First-principles data

Mn2Ba2Sb2O in P63/mmc, hexagonal was studied in r2SCAN+rVV10, where its m*_DOS,e equals 1.02 m₀, its electron effective mass in the lightest direction equals 0.39 m₀, its heaviest principal electron mass equals 1.14 m₀, its energy separation to the next conduction band at the CBM equals 0.00 eV, its hole density-of-states effective mass equals 1.85 m₀ and its hole effective mass in the lightest direction equals 0.65 m₀. Within DFT (r2SCAN), distorted infinite-layer FeCaO2 is found to have a m*_DOS,e of 0.46 m₀, an electron effective mass in the lightest direction of 0.22 m₀, a heaviest principal electron mass of 0.70 m₀, an energy separation to the next conduction band at the CBM of 0.77 eV, a hole density-of-states effective mass of 12.10 m₀ and a hole effective mass in the lightest direction of 1.32 m₀. Within DFT (r2SCAN), AlAgSeS in P3m1, trigonal is found to have a m*_DOS,e of 1.40 m₀, an electron effective mass in the lightest direction of 0.29 m₀, a heaviest principal electron mass of 0.78 m₀, an energy separation to the next conduction band at the CBM of 2.36 eV, a hole density-of-states effective mass of 4.55 m₀ and a hole effective mass in the lightest direction of 1.16 m₀. Within DFT (r2SCAN), FeLiSe2 in I-42d, tetragonal is found to have a m*_DOS,e of 1.89 m₀, an electron effective mass in the lightest direction of 1.79 m₀, a heaviest principal electron mass of 2.46 m₀, an energy separation to the next conduction band at the CBM of 0.30 eV, a hole density-of-states effective mass of 1.82 m₀ and a hole effective mass in the lightest direction of 0.98 m₀. strontium dihydride in Fm-3m, cubic was studied in r2SCAN+rVV10, where its m*_DOS,e equals 1.19 m₀, its electron effective mass in the lightest direction equals 0.51 m₀, its heaviest principal electron mass equals 0.51 m₀, its energy separation to the next conduction band at the CBM equals 5.00 eV, its hole density-of-states effective mass equals 0.37 m₀ and its hole effective mass in the lightest direction equals 0.38 m₀. Within DFT (r2SCAN), Sn4TeSe3 in Pm, monoclinic is found to have a m*_DOS,e of 0.98 m₀, an electron effective mass in the lightest direction of 0.11 m₀, a heaviest principal electron mass of 0.41 m₀, an energy separation to the next conduction band at the CBM of 0.64 eV, a hole density-of-states effective mass of 0.99 m₀ and a hole effective mass in the lightest direction of 0.16 m₀. Within DFT (r2SCAN), BaMn2N2 in I4/mmm is found to have a m*_DOS,e of 0.89 m₀, an electron effective mass in the lightest direction of 0.35 m₀, a heaviest principal electron mass of 2.20 m₀, an energy separation to the next conduction band at the CBM of 0.94 eV, a hole density-of-states effective mass of 2.69 m₀ and a hole effective mass in the lightest direction of 1.05 m₀. In2SeS in R3m, rhombohedral was studied in r2SCAN+rVV10, where its m*_DOS,e equals 0.15 m₀, its electron effective mass in the lightest direction equals 0.13 m₀, its heaviest principal electron mass equals 0.18 m₀, its energy separation to the next conduction band at the CBM equals 1.84 eV, its hole density-of-states effective mass equals 0.93 m₀ and its hole effective mass in the lightest direction equals 0.15 m₀.